First-principles data

PBEsol run on Pb3CdS2Te2 (space group Pm, #6), silver replacing cadmium, 1-in-4 replacement (remark: doubtful) finished: substitution energy E_sub = 0.96 eV
MACE-MPA-0 (machine-learned potential) run on Ti5Sn2 (space group C2/m), Nb substituting for Ti (site 1 of 3), 1 in 20 finished: substitution energy E_sub = 0.21 eV
HSE06 run on K2HgGeSe4 (space group I-42m, #121), iodine replacing selenium, 1-in-16 replacement finished: substitution energy E_sub = 0.89 eV
optB86b-vdW run on Sb2AsS2 (space group C2/m, #12), gold replacing antimony (3-fold site), 1-in-12 replacement (remark: doubtful: it includes the strain energy of another functional's geometry) finished: substitution energy E_sub = 1.54 eV